AlMe2Cl adsorbate on pristine Re(0001) (associative (non-dissociative) adsorption at 0.95 nm⁻²) was studied in r2SCAN+rVV10 (remark: at best metastable, as a reacted form is lower in r2SCAN+rVV10), where its shortest bond from adsorbate Al to surface Re equals 2.60 Å, its shortest bond from adsorbate Cl to surface Re equals 2.60 Å, its shortest bond from adsorbate C to surface Re equals 2.42 Å, its largest change in Al-C bond length on adsorption equals 0.171 Å, its largest change in Al-Cl bond length on adsorption equals 0.147 Å and its largest change in C-H bond length on adsorption equals 0.021 Å.